According to DD-PBE0 on HSE06 geometries, N on C's site next to O on C's site in C (Fd-3m) (charge 0, spin 1/2, about Cs symmetry, nucleus: C with 4 C at 1.53 to 1.55 Å, 2.33 Å from the atom with the most spin, mean of 2 alike) has an A_iso(¹³C) of 45.4 MHz, an anisotropic ¹³C HFC A_aniso (A∥ = A_iso + 2A_aniso) of 4.27 MHz and a Voronoi spin population of the atom of 0.039 electrons. At the r2SCAN on HSE06 geometries level, the Ga(Si) defect in β-carborundum (3C polytype, charge 0, spin 1/2, about C3v symmetry, nucleus: C with 4 Si at 1.88 to 1.89 Å, 6.31 Å from the atom with the most spin, mean of 3 alike) (remark: in a test radical the isotropic part was over 25% off the all-electron value) shows an A_iso(¹³C) of 3.17 MHz and an anisotropic ¹³C HFC A_aniso (A∥ = A_iso + 2A_aniso) of 1.85 MHz.